Q: What does HSE06 on r2SCAN geometries give for an In atom (bonded to 5 O; 3.31 Å from the defect) at an O vacancy (charge +2; the missing O was bonded to 4 In; nearest metals In at 2.3 Å, In at 2.4 Å, In at 2.4 Å, Zn at 2.8 Å and In at 3.3 Å) in amorphous InGaZnO_x (In/Ga/Zn molar ratio 1/1/2) (remark: such values missed their lab check, which had only other elements; a learned potential made the glass; includes a lasting rearrangement of the glass)?
A: The quadrupole coupling C_Q of ¹¹⁵In is -176 MHz.

Q: What does r2SCAN+rVV10 give for an antipolar Pbca Hf₀.₅Zr₀.₅O₂ (001) slab in vacuum (2 cation layers) (indices based on a 10.0 × 5.2 × 5.1 Å unit cell, layered Hf/Zr ordering, bare surfaces) (remark: not checked against measurements; the film left that phase as it relaxed, and what it became depends on the search; the k-mesh can miss a band edge)?
A: The ionisation energy (mean of both faces) is 8.13 eV, the electron affinity (mean of both faces) is 3.00 eV and the calculated band gap (counting any surface states) is 5.1 eV.

Q: What does r2SCAN+rVV10 give for the ligand transfer Cl* + CH3COOH → CH3COO* + HCl, which hands CH3COO to a top Ni atom (originally bonded to 5 Cl) on (101̄4) NiCl₂ (1.44 nm² surface cell)?
A: The zero-point correction to the activation barrier (from the adsorbed state) is -0.12 eV, the zero-point correction to the transition-state energy (relative to the separated reactants) is -0.08 eV, the zero-point correction to the adsorption energy before reaction is 0.05 eV and the zero-point correction to the reaction energy (from the separated reactants to the separated products) is -0.12 eV.

Task: estimate the HISS result for an oxygen divacancy in m-HfO₂ (O sites with 4 Hf ligands, mean bond length 2.20 Å, and 3 Hf ligands, mean bond length 2.08 Å, net spin moment 1 μB when the charge is +1 and 0 μB when it is 0) (remark: such values missed their lab check).
Answer: relaxation energy (charge +1, from the geometry of charge 0) 0.84 eV, Huang Rhys factor (charge +1, from the geometry of charge 0) 28, effective phonon energy (charge +1, along the +1/0 configuration coordinate) 23 meV, relaxation energy (charge 0, from the geometry of charge +1) 0.80 eV, Huang Rhys factor (charge 0, from the geometry of charge +1) 27 and effective phonon energy (charge 0, along the +1/0 configuration coordinate) 22 meV

Task: estimate the r2SCAN result for a complex of silicon-site phosphorus and silicon-site germanium in beta-Si₃N₄ [P6₃/m, No. 176] (μ_tot(q = -1) = 0 μB, μ_tot(q = -2) = 1 μB, q = -2 in a metastable atomic configuration) (remark: it has rearranged away from the named sites; one charge is never the lowest (negative U); such values missed their lab check).
Answer: relaxation energy (charge -1, from the geometry of charge -2) 1.45 eV, Huang Rhys factor (charge -1, from the geometry of charge -2) 34, effective phonon energy (charge -1, along the -1/-2 configuration coordinate) 38 meV, effective phonon energy (charge -2, along the -1/-2 configuration coordinate) 36 meV and emission width at 0 K (hole capture at charge -2) 0.62 eV

Task: estimate the PBEsol ΔSCF on r2SCAN+rVV10 geometries result for an F atom (bonded to S; one of 2 alike) of intact adsorbed SF4 on (2×2)-O_hcp/Ru(0001) at θ_O = 0.25 (at a coverage of 0.99/nm²) (remark: not checked against measurements; at best metastable, as a reacted form is lower; a bond of the surface opens).
Answer: core-level F 1s binding-energy shift (relative to F bonded to S in gaseous SF4, F-S 1.56 Å, after adding the adsorbate-free surface's work function) -4.84 eV

Q: What does r2SCAN give for HfO₂ in the tetragonal P42/nmc structure with Ho replacing 18.8% of the cations, charge-balanced by vacancies on 4.69% of the O sites (zero stress, one Hf₂₆Ho₆O₆₁ special quasirandom structure (SQS)) (remark: not checked against measurements; the tetragonal cell is distorted, and is tetragonal only on average; nearer to cubic than to tetragonal)?
A: The shortest edge of the pseudocubic cell is 5.120 Å, the middle edge of the pseudocubic cell is 5.128 Å and the longest edge of the pseudocubic cell is 5.156 Å.

Q: What does HSE06 give for a complex of an oxygen-site vacancy and oxygen-site nitrogen in beta-Ga₂O₃ [C2/m, No. 12] (4-fold Ga-coordinated O site (mean distance 2.01 Å) and 3-fold Ga-coordinated O site (mean distance 1.87 Å), total magnetic moment 1 μB for q = 0 and 0 μB for q = -1, metastable configuration for q = 0) (remark: one charge is never the lowest (negative U); such barriers missed their lab check, and real ones can be far lower)?
A: The classical capture barrier from the configuration-coordinate curves (electron capture at charge 0) is 0.05 eV and the Marcus capture barrier (electron capture at charge 0) is 0.08 eV.

Task: estimate the r2SCAN result for substitutional Cu on the Ru site at the RuAl(110)/Ti(0001) coincidence interface (most compressed Ru site, 1.26 nm² per solute atom, 10:18 surface-cell supercell match, 5.3° in-plane twist, strain of -2.2% and -4.2% applied to Ti) (remark: not checked against measurements; an idealized interface, with no sites tried inside the Ti).
Answer: segregation energy from a substitutional site in bulk RuAl (negative if bound) 0.12 eV

Q: What does r2SCAN give for Ga on Si's site next to interstitial H in alpha-quartz SiO2 [P3221] (in its lowest form at each charge) (remark: not checked against measurements)?
A: The relaxation volume (charge 0) is 10.5 Å³, the slope of the formation energy with tensile biaxial strain in the (001) plane (charge 0) is -53 meV/%, the slope of the formation energy with tensile strain under uniaxial stress along [100] (charge 0, minimum over orientations) is -42 meV/% and the slope of the formation energy with tensile strain under uniaxial stress along [100] (charge 0, maximum over orientations) is 0 meV/%.

Q: What does ωB97M-V/C-PCM//B3LYP-D4 give for Si-H bond scission in Si(OSiH₃)₂(SiH₃)-H by OH⁻ with N(CH₃)₄⁺ in aqueous solution (model of silicon's native oxide) (with 3 extra water molecules treated explicitly, 1 mol L⁻¹ preassembled etchant, via an associative pathway) (remark: this method missed its lab check)?
A: The Gibbs energy barrier at 25 °C (largest rise from the reactants or any minimum reached first) is 30.7 kJ/mol and the log10 of the Eyring rate per bond in s⁻¹ (25 °C, 1 mol/L of preassociated etchant) is 7.4.

Task: estimate the optB88-vdW//rev-vdW-DF2 result for OH/η2-CuAl(001) (Al/Cu-terminated, b < c < a setting) (surface cell area 1.23 nm²) (remark: not checked against measurements; the surface itself rearranges; may be far too high, as forms that rebuild the surface were set aside).
Answer: mean formation energy per adsorbate (10.6 per nm², against H2O(g) and H2(g)) -1.47 eV

Q: What does HSE06 on r2SCAN geometries give for an O atom (bonded to 3 Ga; 3.40 Å from the defect) at interstitial H (charge -1; as H on metal; nearest metals Ga at 1.5 Å, Zn at 2.2 Å, Ga at 2.7 Å, Ga at 3.2 Å and Zn at 3.7 Å) in non-crystalline Ga-Zn oxide of metal composition Ga:Zn = 2:1 (remark: such values missed their lab check; a learned potential made the glass; usually not the lowest form at this charge)?
A: The quadrupole coupling C_Q of ¹⁷O is 4.24 MHz.

Task: estimate the optB88-vdW//rev-vdW-DF2 result for the reaction SiH3CH3* → CH3* + SiH3* on Si-terminated CoSi2(111) precovered with 2.7 Me-amd per nm² (1.49 nm² cell, Me-amd: N,N'-dimethylacetamidinate) (remark: the same calculation in rev-vdW-DF2 missed its lab check on clean surfaces' barriers; the layer has a lower arrangement that the search missed; counts from the reactant's rearranged layer; the top may be too high, as its layer is in a higher form than the reactant's; the barrier may be too low, as DFT didn't follow the whole path).
Answer: energy of the transition state relative to the gas-phase reactant 1.64 eV

Q: What does r2SCAN+rVV10 give for the reaction AlCl3(g) → AlCl2* + Cl* (dissociative adsorption; AlCl2 goes to the Ge rest atom and Cl to the Ge adatom) at an adatom and the nearest rest atom (bare Ge and bare Ge) on clean Ge(111)-2×2 with adatoms (1.66 nm² cell)?
A: The length of the new Al-Ge bond in the product is 2.44 Å and the length of the new Cl-Ge bond in the product is 2.20 Å.

Task: estimate the PBEsol on r2SCAN geometries result for tungsten-site hafnium in WN [Pm3̄m, No. 221] (element-rich limits at μi = μi(pure element) or where a vacancy formation energy reaches zero, other compounds neglected) (remark: not checked against measurements).
Answer: solution energy (W-rich, Hf from bulk Hf) -0.90 eV and solution energy (N-rich, Hf from bulk Hf) -1.99 eV

Q: What does RPBE//rev-vdW-DF2 give for SiHCl₂(ads) on (Co,Si)-terminated CoSi(100) (Si precoverage = 13.7 atoms/nm²) (surface cell area 1.17 nm²) (remark: the same calculation in rev-vdW-DF2 missed its lab check on clean surfaces)?
A: The formation energy (against HCl(g), SiH4(g) and H2(g)) is -1.95 eV and the change in adsorption energy from the clean surface (positive if weaker) is 0.06 eV.

Q: What does r2SCAN on HSE06 geometries give for tin-site molybdenum in tetragonal rutile SnO₂ (charge 0, spin 1, about C2h symmetry, nucleus: O with 2 Sn at 2.05 to 2.06 Å and 1 Mo at 2.06 Å, 2.06 Å from the atom with the most spin, mean of 2 alike) (remark: in a test radical the isotropic part was over 25% off the all-electron value)?
A: The isotropic ¹⁷O hyperfine coupling a is -2.70 MHz and the axial ¹⁷O hyperfine coupling b (A∥ = a + 2b) is -2.31 MHz.

Task: estimate the rev-vdW-DF2 result for *CH₂NH₂ → *CH₂NH + *H over Pt(111).
Answer: N-H distance in the transition state (breaking bond) 1.69 Å, magnitude of the transition state's imaginary frequency (rigid slab) 626 cm-1, net Bader charge on the adsorbate in the transition state 0.04 e and zero-point correction to the forward barrier -0.22 eV

Q: What does r2SCAN give for Ti on Al's site in wurtzite AlN [P63mc] (net spin 0 μB at charge +1 and 1 μB at charge 0) (remark: such barriers missed their lab check, and real ones can be far lower)?
A: The Marcus capture barrier (electron capture at charge +1) is 0.24 eV, the classical capture barrier from the configuration-coordinate curves (hole capture at charge 0) is 2.10 eV and the Marcus capture barrier (hole capture at charge 0) is 1.87 eV.

Task: estimate the HSE06 on r2SCAN geometries result for an O atom (bonded to 2 Ga and 2 Zn; 3.02 Å from the defect) at an O vacancy (charge 0; the missing O was bonded to 3 Ga; nearest metals Ga at 1.5 Å, Ga at 1.8 Å, Ga at 2.4 Å, Zn at 3.2 Å and Ga at 3.5 Å) in amorphous Ga-Zn oxide (Ga:Zn = 5:1) (remark: such values missed their lab check; a learned potential made the glass).
Answer: quadrupole coupling C_Q of ¹⁷O -4.07 MHz

Q: What does PBEsol ΔSCF on r2SCAN geometries give for a complex of lanthanum-site yttrium and oxygen-site nitrogen in hexagonal La₂O₃ (charge -1, on the O site with 6 La at 2.73 Å, atom: O with 1 Y at 2.35 Å and 3 La at 2.35 Å, 2.3 Å from the defect) (remark: such values missed their lab check)?
A: The core-level O 1s binding-energy shift (relative to the same site in the perfect crystal) is -0.10 eV and the core-level O 1s binding-energy shift (relative to the mean over O's sites in the perfect crystal) is 0.02 eV.

Task: estimate the HSE06 result for a near-interfacial V_O center in the SiO₂ (amorphous)/β-Ga₂O₃(2̄01) stack (1.2 Å into the β-Ga2O3 from interface 2, at a site bonded to 3 Ga + 1 Si) (remark: one site in one model; this method missed its lab check).
Answer: isotropic Si-29 hyperfine coupling of the atom with the most spin (charge state +1) -864.6 MHz

Q: What does r2SCAN+rVV10 give for the reaction Te-O + H2O → Te-OH + H-O of one molecule with one Te-O bond in TeO₂ in the amorphous state (before reaction, molecule next to a 1.86 Å scissile bond chosen as representative, where the attacked tellurium has 4 O ligands and the leaving oxygen binds 2 Te at 156° to the bond) (remark: a learned potential made the glass)?
A: The Bader charge of the attacked Te is 2.36 e, the Bader charge of the leaving O is -1.22 e, the Bader charge of the molecule's O is -1.34 e and the Bader charge of the transferred H is 0.65 e.